Computed values

Ag2F6MgSr (P2_1/c) by DFT-r2SCAN → elastic constant (C44) 23.3 GPa, elastic constant (C55) 16.0 GPa, elastic constant (C66) 28.5 GPa, elastic constant (C15) 1.8 GPa, elastic constant (C25) 7.1 GPa, elastic constant (C35) -8.4 GPa
B2Ba2Pt7Sr (R-3m) by DFT-r2SCAN → volume 18.1 Å³ per atom